First-principles data

At the ωB97M-V/SMD//B3LYP-D4 level, the aqueous-phase reaction of HF2⁻ with SiH2(OH)-SiF3 (Si cluster model) that breaks the Si-Si bond (3 additional explicit water molecules, 1 M etchant, associative mechanism) (remark: this method missed its lab check) shows an electronic energy of the third intermediate relative to the separated reactants (with the bond broken and a new group on the center) of -81.8 kJ/mol, an electronic energy of TS4 (H transfer) relative to the separated reactants of -79.7 kJ mol⁻¹ and an Eel(product complex) − Eel(separated reactants) of -190.7 kJ mol⁻¹.

According to ωB97M-V/SMD//B3LYP-D4, the aqueous cleavage of the Si-O bond of Si(OH)2-O in the ring Si(OH)2O(Si(OH)2O)3 (a cluster model of SiO2) by HF (3 further explicit waters, etchant at 1 mol/L, associative path) (remark: this method missed its lab check) has an electronic energy change from the isolated reactants to intermediate 3 (adduct) of -46.4 kJ mol⁻¹, an electronic energy of TS4 (Si–O bond cleavage) relative to the separated reactants of -43.8 kJ mol⁻¹ and an Eel(product complex) − Eel(separated reactants) of -74.1 kJ mol⁻¹.

According to ωB97M-V/SMD//B3LYP-D4, the breaking of the Si-N bond in a cluster model of SiCN, Si(NH2)3-N(CH3)SiH3, by HF with H3O⁺ participation in the aqueous phase (3 extra explicit H2O, [preassociated etchant] = 1 M, associative mechanism) (remark: this method missed its lab check) has an electronic energy change from the isolated reactants to intermediate 3 (adduct) of -254.2 kJ mol⁻¹, an electronic energy of TS4 (H transfer) relative to the separated reactants of -213.9 kJ mol⁻¹, an IM4 adduct electronic energy relative to the sum of the isolated reactant energies of -220.6 kJ mol⁻¹, an electronic energy of the fifth transition state relative to the separated reactants (H transfer) of -205.8 kJ/mol, an electronic energy of the fifth intermediate (adduct) relative to the separated reactants of -228.0 kJ mol⁻¹ and an electronic energy of the sixth transition state relative to the separated reactants (Si-N breaks) of -201.7 kJ/mol.

According to ωB97M-V/SMD//B3LYP-D4, the aqueous cleavage of the Si-O bond of SiF3-OSO2OH (a cluster model of SiO2 in sulfuric acid) by F⁻ (3 additional explicit water molecules, 1 M etchant, associative mechanism) (remark: this method missed its lab check) has an electronic energy change from the isolated reactants to intermediate 3 (adduct) of -195.0 kJ mol⁻¹, an electronic energy of TS4 (Si–O bond cleavage) relative to the separated reactants of -194.9 kJ mol⁻¹ and an Eel(product complex) − Eel(separated reactants) of -229.1 kJ mol⁻¹.

At the ωB97M-V/SMD//B3LYP-D4 level, the Hf–N bond-breaking step in wet etching of surface-oxidized hafnium nitride by aqueous H2O2 (Hf(OH)3-NH2 cluster, no O–O scission) (3 extra explicit H2O, [etchant] = 1 M, incoming ligand coordinates to the metal first) (remark: this method missed its lab check; includes the metal's uptake of water; the metal may hold too few waters) shows an electronic energy of the third intermediate relative to the separated reactants (with the bond whole and a new group other than water on the metal) of -199.3 kJ/mol, an electronic energy of TS4 (Hf–N bond cleavage) relative to the separated reactants of -146.4 kJ mol⁻¹ and an Eel(product complex) − Eel(separated reactants) of -181.0 kJ mol⁻¹.

According to ωB97M-V/SMD//B3LYP-D4, Si–O bond cleavage in Si(OSiH3)2(OH)-OSiH3 (a cluster model of SiO2) by NH3 in aqueous solution (3 additional explicit water molecules, 1 M etchant, associative mechanism) (remark: this method missed its lab check) has an electronic energy change from the isolated reactants to intermediate 3 (adduct) of 2.3 kJ mol⁻¹, an IM4 adduct electronic energy relative to the sum of the isolated reactant energies of 2.7 kJ mol⁻¹, an electronic energy of TS4 (Si–O bond cleavage) relative to the separated reactants of 5.1 kJ mol⁻¹ and an Eel(product complex) − Eel(separated reactants) of -28.9 kJ mol⁻¹.

At the ωB97M-V/SMD//B3LYP-D4 level, the NH3-induced splitting of the Si–N bond in a water-solvated silicon nitride cluster (Si(NH2)2(OH)-NHSiH3) (3 additional explicit water molecules, 1 M etchant, associative mechanism) (remark: this method missed its lab check) shows an electronic energy change from the isolated reactants to intermediate 3 (adduct) of 0.3 kJ mol⁻¹, an electronic energy of TS4 (Si–N bond cleavage) relative to the separated reactants of 9.1 kJ mol⁻¹ and an Eel(product complex) − Eel(separated reactants) of -52.6 kJ mol⁻¹.

According to ωB97M-V/SMD//B3LYP-D4, the aqueous cleavage of the Si-O bond of Si(OSiH3)F2-OSiH3 (a cluster model of SiO2) by HF (6 further explicit waters, etchant at 1 mol/L, associative path) (remark: this method missed its lab check) has an electronic energy change from the isolated reactants to intermediate 3 (adduct) of -61.0 kJ mol⁻¹, an electronic energy of TS4 (Si–O bond cleavage) relative to the separated reactants of -36.6 kJ mol⁻¹ and an Eel(product complex) − Eel(separated reactants) of -59.7 kJ mol⁻¹.

At the ωB97M-V/SMD//B3LYP-D4 level, the breaking of the Hf-O bond in a cluster model of HfO2, Hf(OH)3-OHf(OH)3, on reaction with HF2⁻ in the aqueous phase (1 further explicit water, etchant at 1 mol/L, a path on which the metal first binds the new group) (remark: this method missed its lab check; includes the metal's uptake of water; the metal may hold too few waters; with so few waters the separated reactants lie too high, so the etchant seems too reactive; forms with a further bridge, which can be much lower, were left out) shows an electronic energy of the third intermediate relative to the separated reactants (with the bond whole and a new group other than water on the metal) of -222.5 kJ/mol, an electronic energy of TS4 (Hf–O bond cleavage) relative to the separated reactants of -162.1 kJ mol⁻¹ and an Eel(product complex) − Eel(separated reactants) of -167.1 kJ mol⁻¹.

At the ωB97M-V/SMD//B3LYP-D4 level, the breaking of the Si–O bond by aqueous HF in a Si(NH2)(OH)2-OSiH3 cluster representing silicon oxynitride (3 additional explicit water molecules, 1 M etchant, associative mechanism) (remark: this method missed its lab check) shows an electronic energy change from the isolated reactants to intermediate 3 (adduct) of -63.0 kJ mol⁻¹, an electronic energy of TS4 (Si–O bond cleavage) relative to the separated reactants of -56.3 kJ mol⁻¹ and an Eel(product complex) − Eel(separated reactants) of -103.2 kJ mol⁻¹.

At the ωB97M-V/SMD//B3LYP-D4 level, the aqueous cleavage of the Si-N bond of Si(NH2)2F-NHSiH3 (a cluster model of silicon nitride) by acid hydrolysis with H3O⁺ (6 further explicit waters, etchant at 1 mol/L, associative path) (remark: this method missed its lab check) shows an electronic energy change from the isolated reactants to intermediate 3 (adduct) of -147.3 kJ mol⁻¹, an electronic energy of the fourth transition state relative to the separated reactants (Si-O forms) of -126.0 kJ/mol, an IM4 adduct electronic energy relative to the sum of the isolated reactant energies of -139.8 kJ mol⁻¹, an electronic energy of the fifth transition state relative to the separated reactants (H transfer) of -127.0 kJ/mol, an electronic energy of the fifth intermediate (adduct) relative to the separated reactants of -131.1 kJ mol⁻¹ and an electronic energy of the sixth transition state relative to the separated reactants (2 H transfers) of -117.5 kJ/mol.

According to ωB97M-V/SMD//B3LYP-D4, Si nitride Si-N bond cleavage by HF + H3O⁺ (Si(NH2)3-NHSiF3 cluster, water as solvent) (3 extra explicit H2O, [preassociated etchant] = 1 M, associative mechanism) (remark: this method missed its lab check) has an electronic energy change from the isolated reactants to intermediate 3 (adduct) of -172.9 kJ mol⁻¹, an electronic energy of the fourth transition state relative to the separated reactants (Si-F forms) of -143.8 kJ/mol, an IM4 adduct electronic energy relative to the sum of the isolated reactant energies of -265.4 kJ mol⁻¹, an electronic energy of the fifth transition state relative to the separated reactants (2 H transfers) of -162.7 kJ/mol, an electronic energy of the fifth intermediate (adduct) relative to the separated reactants of -186.8 kJ mol⁻¹ and an electronic energy of the sixth transition state relative to the separated reactants (Si-N breaks) of -180.0 kJ/mol.

At the ωB97M-V/SMD//B3LYP-D4 level, the aqueous cleavage of the Si-N bond of Si(NH2)3-NHSiH3 (a cluster model of silicon nitride) by acid hydrolysis with H3O⁺ (3 further explicit waters, etchant at 1 mol/L, associative path) (remark: this method missed its lab check) shows an electronic energy change from the isolated reactants to intermediate 3 (adduct) of -116.6 kJ mol⁻¹, an electronic energy of the fourth transition state relative to the separated reactants (3 H transfers) of -97.8 kJ/mol, an IM4 adduct electronic energy relative to the sum of the isolated reactant energies of -188.3 kJ mol⁻¹, an electronic energy of the fifth transition state relative to the separated reactants (H transfer) of -145.8 kJ/mol, an electronic energy of the fifth intermediate (adduct) relative to the separated reactants of -146.9 kJ mol⁻¹ and an electronic energy of the sixth transition state relative to the separated reactants (H transfer) of -138.3 kJ/mol.

At the ωB97M-V/SMD//B3LYP-D4 level, hydrolysis of the Si–N bond in the silicon nitride cluster model Si(NH2)2F-NHSiH3 by water in aqueous solution (6 additional explicit water molecules, pure water, associative mechanism) (remark: this method missed its lab check) shows an electronic energy change from the isolated reactants to intermediate 3 (adduct) of -98.9 kJ mol⁻¹, an electronic energy of TS4 (H transfer) relative to the separated reactants of -38.6 kJ mol⁻¹, an IM4 adduct electronic energy relative to the sum of the isolated reactant energies of -45.7 kJ mol⁻¹, an electronic energy of the fifth transition state relative to the separated reactants (H transfer) of -45.4 kJ/mol, an electronic energy of the fifth intermediate (adduct) relative to the separated reactants of -62.1 kJ mol⁻¹ and an electronic energy of the sixth transition state relative to the separated reactants (Si-N breaks) of -38.1 kJ/mol.

According to ωB97M-V/SMD//B3LYP-D4, the aqueous cleavage of the Si-N bond of Si(NH2)3-NHSiH3 (a cluster model of silicon nitride) by acetic acid (3 further explicit waters, etchant at 1 mol/L, associative path) (remark: this method missed its lab check) has an electronic energy change from the isolated reactants to intermediate 3 (adduct) of -95.6 kJ mol⁻¹, an electronic energy of TS4 (H transfer) relative to the separated reactants of -49.2 kJ mol⁻¹, an IM4 adduct electronic energy relative to the sum of the isolated reactant energies of -60.3 kJ mol⁻¹, an electronic energy of the fifth transition state relative to the separated reactants (H transfer) of -53.0 kJ/mol, an electronic energy of the fifth intermediate (adduct) relative to the separated reactants of -66.3 kJ mol⁻¹ and an electronic energy of the sixth transition state relative to the separated reactants (Si-N breaks) of -48.8 kJ/mol.

According to ωB97M-V/SMD//B3LYP-D4, Si nitride Si-N bond cleavage by HF + H3O⁺ (Si(NH2)3-NHSi(OH)3 cluster, water as solvent) (3 extra explicit H2O, [preassociated etchant] = 1 M, associative mechanism) (remark: this method missed its lab check) has an electronic energy change from the isolated reactants to intermediate 3 (adduct) of -193.4 kJ mol⁻¹, an electronic energy of TS4 (H transfer) relative to the separated reactants of -189.4 kJ mol⁻¹, an IM4 adduct electronic energy relative to the sum of the isolated reactant energies of -258.1 kJ mol⁻¹, an electronic energy of the fifth transition state relative to the separated reactants (2 H transfers) of -174.8 kJ/mol, an electronic energy of the fifth intermediate (adduct) relative to the separated reactants of -225.3 kJ mol⁻¹ and an electronic energy of the sixth transition state relative to the separated reactants (2 H transfers) of -194.8 kJ/mol.

According to ωB97M-V/SMD//B3LYP-D4, the aqueous cleavage of the Si-N bond of Si(NH2)2(OH)-NHSiH3 (a cluster model of silicon nitride) by HF with acetic acid (3 further explicit waters, etchant at 1 mol/L, its parts already together, associative path) (remark: this method missed its lab check) has an electronic energy change from the isolated reactants to intermediate 3 (adduct) of -135.2 kJ mol⁻¹, an electronic energy of the fourth transition state relative to the separated reactants (2 H transfers) of -88.9 kJ/mol, an IM4 adduct electronic energy relative to the sum of the isolated reactant energies of -177.0 kJ mol⁻¹, an electronic energy of TS5 (Si–N bond cleavage) relative to the separated reactants of -139.9 kJ mol⁻¹ and an Eel(product complex) − Eel(separated reactants) of -171.4 kJ mol⁻¹.

According to ωB97M-V/SMD//B3LYP-D4, Si–O bond cleavage in SiF3-OB(OH)3⁻ (borosilicate glass cluster model) by HF in aqueous solution (3 additional explicit water molecules, 1 M etchant, associative mechanism) (remark: this method missed its lab check) has an electronic energy change from the isolated reactants to intermediate 3 (adduct) of -100.3 kJ mol⁻¹, an electronic energy of TS4 (H transfer) relative to the separated reactants of -86.6 kJ mol⁻¹, an IM4 adduct electronic energy relative to the sum of the isolated reactant energies of -92.2 kJ mol⁻¹, an electronic energy of TS5 (Si–O bond cleavage) relative to the separated reactants of -75.2 kJ mol⁻¹ and an Eel(product complex) − Eel(separated reactants) of -84.5 kJ mol⁻¹.

At the ωB97M-V/SMD//B3LYP-D4 level, the aqueous cleavage of the Si-N bond of Si(NH2)2(OH)-N(SiH3)2 (a cluster model of silicon nitride) by HF (3 further explicit waters, etchant at 1 mol/L, associative path) (remark: this method missed its lab check) shows an electronic energy change from the isolated reactants to intermediate 3 (adduct) of -148.9 kJ mol⁻¹, an electronic energy of TS4 (H transfer) relative to the separated reactants of -74.3 kJ mol⁻¹, an IM4 adduct electronic energy relative to the sum of the isolated reactant energies of -78.6 kJ mol⁻¹, an electronic energy of the fifth transition state relative to the separated reactants (H transfer) of -68.0 kJ/mol, an electronic energy of the fifth intermediate (adduct) relative to the separated reactants of -88.7 kJ mol⁻¹ and an electronic energy of the sixth transition state relative to the separated reactants (Si-N breaks) of -82.8 kJ/mol.

At the ωB97M-V/SMD//B3LYP-D4 level, the breaking of the Ti-O bond in a cluster model of TiO2, Ti(OH)3-OTi(OH)3, on reaction with H2PO4⁻ in the aqueous phase (3 extra explicit H2O, [etchant] = 1 M, incoming ligand coordinates to the metal first) (remark: this method missed its lab check; includes the metal's uptake of water; the metal may hold too few waters; forms with a further bridge, which can be much lower, were left out) shows an electronic energy of the third intermediate relative to the separated reactants (with the bond whole and a new group other than water on the metal) of -95.5 kJ/mol, an electronic energy of TS4 (Ti–O bond cleavage) relative to the separated reactants of -61.8 kJ mol⁻¹, an electronic energy of the fourth intermediate relative to the separated reactants (with the bond whole and a new group other than water on the metal) of -78.3 kJ/mol, an electronic energy of TS5 (Ti–O bond cleavage) relative to the separated reactants of -67.4 kJ mol⁻¹ and an Eel(product complex) − Eel(separated reactants) of -68.6 kJ mol⁻¹.

At the ωB97M-V/SMD//B3LYP-D4 level, Si–O bond cleavage in Si(OH)3-OGa(OH)2(H2O) (gallium silicate cluster model) by HF with H3O⁺ in aqueous solution (3 extra explicit H2O, [preassociated etchant] = 1 M, associative mechanism) (remark: this method missed its lab check; includes the metal's uptake of water; the metal may hold too few waters; forms with a further bridge, which can be much lower, were left out) shows an electronic energy change from the isolated reactants to intermediate 3 (adduct) of -76.4 kJ mol⁻¹, an electronic energy of TS4 (H transfer) relative to the separated reactants of -74.3 kJ mol⁻¹, an IM4 adduct electronic energy relative to the sum of the isolated reactant energies of -102.6 kJ mol⁻¹, an electronic energy of TS5 (Si–O bond cleavage) relative to the separated reactants of -82.1 kJ mol⁻¹ and an Eel(product complex) − Eel(separated reactants) of -115.9 kJ mol⁻¹.

At the ωB97M-V/SMD//B3LYP-D4 level, the wet-etch step in which aqueous H2O2 breaks the Y-O bond of the Y2O3 cluster model YCl2(H2O)-OY(OH)2(H2O) while keeping its own O-O bond (3 extra explicit H2O, [etchant] = 1 M, incoming ligand coordinates to the metal first) (remark: this method missed its lab check; includes the metal's uptake of water; the metal may hold too few waters; forms with a further bridge, which can be much lower, were left out) shows an electronic energy of the third intermediate relative to the separated reactants (with the bond whole and a new group other than water on the metal) of -151.2 kJ/mol, an electronic energy of TS4 (Y–O bond cleavage) relative to the separated reactants of -132.9 kJ mol⁻¹ and an Eel(product complex) − Eel(separated reactants) of -150.9 kJ mol⁻¹.

According to ωB97M-V/SMD//B3LYP-D4, the aqueous cleavage of the Hf-O bond of Hf(OH)3-OZr(OH)3 (a cluster model of doped or mixed HfO2) by H3PO4 (3 extra explicit H2O, [etchant] = 1 M, incoming ligand coordinates to the metal first) (remark: this method missed its lab check; includes the metal's uptake of water; the metal may hold too few waters; forms with a further bridge, which can be much lower, were left out) has an electronic energy of the third intermediate relative to the separated reactants (with the bond whole and a new group other than water on the metal) of -227.8 kJ/mol, an electronic energy of the fourth transition state relative to the separated reactants (2 H transfers) of -175.9 kJ/mol, an electronic energy of the fourth intermediate relative to the separated reactants (with the bond whole and a new group other than water on the metal) of -186.3 kJ/mol, an electronic energy of TS5 (Hf–O bond cleavage) relative to the separated reactants of -169.7 kJ mol⁻¹ and an Eel(product complex) − Eel(separated reactants) of -155.9 kJ mol⁻¹.

At the ωB97M-V/SMD//B3LYP-D4 level, the aqueous cleavage of the Nb-O bond of NbO(OH)2-ONbO(OH)2 (a cluster model of Nb2O5) by HF2⁻ (3 further explicit waters, etchant at 1 mol/L, a path on which the metal first binds the new group) (remark: this method missed its lab check; includes the metal's uptake of water; the metal may hold too few waters; forms with a further bridge, which can be much lower, were left out) shows an electronic energy of the third intermediate relative to the separated reactants (with the bond whole and a new group other than water on the metal) of -160.2 kJ/mol, an electronic energy of TS4 (Nb–O bond cleavage) relative to the separated reactants of -131.0 kJ mol⁻¹ and an Eel(product complex) − Eel(separated reactants) of -127.0 kJ mol⁻¹.